First-principles data

Q: What does DFT (r2SCAN) give for an O atom (of a hydroxyl; neighbours In at 2.18 Å (which has 6 O), In at 2.21 Å (5 O), In at 2.24 Å (6 O); H at 0.988 Å; 0.99 Å from the defect) at interstitial H (charge +1; as a hydroxyl; nearest metals In at 2.5 Å, In at 2.6 Å, In at 2.8 Å, In at 2.9 Å and In at 2.9 Å) in amorphous indium gallium oxide with an atomic In:Ga ratio of 3:1 (remark: such values missed their lab check; a learned potential made the glass)?
A: The ¹⁷O NMR quadrupolar coupling parameter C_Q is -4.89 MHz and the EFG asymmetry parameter η is 0.28.

Task: estimate the r2SCAN+rVV10 result for monoclinic (P21/c) Hf0.5Zr0.5O2 with Al on 6.25% and Si on 3.12% of cation sites and compensating vacancies on 1.56% of O sites (stress-free, Zr15Hf14Al2SiO63 SQS supercell, one configuration).
Answer: effective coordination of Al atoms 5.2, average bond length of Al 1.930 angstrom, effective coordination of Hf atoms 6.4, average bond length of Hf 2.115 angstrom, effective coordination of Zr atoms 6.3 and average bond length of Zr 2.121 angstrom

Q: What does rev-vdW-DF2 give for Al(CH3)3Cl(ads) + TiCl3(ads) → Al(CH3)2Cl(ads) + Ti(CH3)Cl3(ads) on Al-terminated γ-TiAl(110) (remark: this method puts whole depositions too far uphill)?
A: The reaction energy at infinite separation of the adsorbed species is -0.93 eV.

Task: estimate the dielectric-dependent range-separated hybrid r2SCAN result for oxygen adatom on a single layer of MoSi2N4 in vacuum, with no substrate.
Answer: stable defect charge q (EF = midgap) -1 e, highest thermodynamically stable charge state 1 e and most negative stable charge state -2 e

Task: estimate the HSE06-D3(BJ)//r2SCAN+rVV10 result for the reaction Hf* + 4 Cl* + H2(g) → Hf vacancy + HfHCl3(g) + HCl(g) at a top Hf atom (originally bonded to 4 O and 3 Cl) on Cl-terminated (-111) surface of monoclinic HfO2 with 9.2 Cl atoms per nm² (A = 1.31 nm² per surface cell) (remark: r2SCAN+rVV10 missed its lab check on which materials etch; includes the strain of a crowded layer; may include a rearrangement of the surface).
Answer: overall reaction energy, normalized per atom removed 3.79 eV

Q: What does RPBE give for Be2Nb3 (space group P4/mbm) (remark: not checked against measurements)?
A: The specific Sharvin conductance, (001) plane is 0.883 ×10¹⁵ S/m², the specific Sharvin conductance, (100) plane is 0.734 ×10¹⁵ S/m², the specific Sharvin conductance, (110) plane is 0.683 ×10¹⁵ S/m², the specific Sharvin conductance, (101) plane is 0.867 ×10¹⁵ S/m², the specific Sharvin conductance, (111) plane is 0.845 ×10¹⁵ S/m² and the ballistic conductance per area, mean over all planes is 0.786 ×10¹⁵ S/m².

Q: What does HSE06 + transition-state theory with a kT/h prefactor give for a Si dangling bond (backed by three O) near the interface of SiO2 on Si(110) (model 2) (3.5 Å into the amorphous SiO2 from interface 1, total charge 0, reaction: Si• + H2 → Si-H + H) (remark: one path at one site in one model; this method missed its lab check)?
A: The base-10 logarithm of the zero-point-corrected forward rate in s⁻¹ at 125 °C is 6.3, the base-10 logarithm of the zero-point-corrected forward rate in s⁻¹ at 400 °C is 9.2, the zero-point-corrected log10 of the reverse reaction rate in s⁻¹ at 125 °C is 10.2 and the zero-point-corrected log10 of the reverse reaction rate in s⁻¹ at 400 °C is 11.6.

Task: estimate the LDA + Landauer transport result for an hcp Ti bicrystal boundary of symmetric tilt type, GB plane (20-21), tilt axis [1-210] (remark: the same calculation in r2SCAN missed its lab check; the boundary changed form in its last relaxation; its magnetic state is unsure).
Answer: spin-resolved specific resistance (spin up) 3.65 fΩ m² and specific resistance, ↓ spin channel only 3.65 fΩ m²